Calculated properties

r²SCAN gives La6NiGe2 (space group P-62m) a real part of the dielectric constant at a wavelength of 633 nm of -1.8 and an imaginary part of the dielectric function at 633 nm of 19.
r²SCAN gives titanium tantalum molybdenum boride (Ti3Ta2MoB4) (space group Amm2) a real part of the dielectric constant at a wavelength of 633 nm of 6.7 and an imaginary part of the dielectric function at 633 nm of 25.
r²SCAN gives RhPdP (space group Pnma) a real part of the dielectric constant at a wavelength of 633 nm of 3.2 and an imaginary part of the dielectric function at 633 nm of 20.
r²SCAN gives the Sr-Ti-Pt compound SrTiPt (space group P4/nmm) a real part of the dielectric constant at a wavelength of 633 nm of 2.0 and an imaginary part of the dielectric function at 633 nm of 14.
r²SCAN predicts that LaIrAuAl5 (space group Imm2) has a real part of the dielectric constant at a wavelength of 633 nm of 0.71 and an imaginary part of the dielectric function at 633 nm of 23.
r²SCAN gives Zr5Si3P (space group P63/mcm) a real part of the dielectric constant at a wavelength of 633 nm of 6.8 and an imaginary part of the dielectric function at 633 nm of 21.
r²SCAN gives iron zinc carbide (Fe6Zn2C) (space group P4/mmm) a real part of the dielectric constant at a wavelength of 633 nm of -6.5 and an imaginary part of the dielectric function at 633 nm of 20.
r²SCAN predicts that gold silicide (Au3Si) (space group Pmmn) has a real part of the dielectric constant at a wavelength of 633 nm of -17 and an imaginary part of the dielectric function at 633 nm of 21.
r²SCAN gives the Ni-Zn-Al compound Ni2ZnAl (space group Fm-3m) a real part of the dielectric constant at a wavelength of 633 nm of -5.6 and an imaginary part of the dielectric function at 633 nm of 10.
r²SCAN gives strontium platinum zinc germanide (Sr2Pt4Zn3Ge) (space group P-4m2) a real part of the dielectric constant at a wavelength of 633 nm of -7.7 and an imaginary part of the dielectric function at 633 nm of 16.
r²SCAN predicts that Zr3PSe3 (space group P21/m) has a real part of the dielectric constant at a wavelength of 633 nm of 4.7 and an imaginary part of the dielectric function at 633 nm of 11.
r²SCAN gives gold silicide (AuSi) (space group C2/m) a real part of the dielectric constant at a wavelength of 633 nm of 9.7 and an imaginary part of the dielectric function at 633 nm of 16.
r²SCAN gives the Y-Pt-Zn compound Y6Pt2Zn (space group Immm) a real part of the dielectric constant at a wavelength of 633 nm of -3.3 and an imaginary part of the dielectric function at 633 nm of 18.
r²SCAN gives the Ba-In compound Ba2In (space group I4/mmm) a real part of the dielectric constant at a wavelength of 633 nm of -3.2 and an imaginary part of the dielectric function at 633 nm of 9.8.
r²SCAN predicts that the Fe-Ni-Al compound Fe2NiAl (space group P4/mmm) has a real part of the dielectric constant at a wavelength of 633 nm of -6.2 and an imaginary part of the dielectric function at 633 nm of 17.
r²SCAN gives ZrTi4Co5 (space group P4/mmm) a real part of the dielectric constant at a wavelength of 633 nm of 12 and an imaginary part of the dielectric function at 633 nm of 19.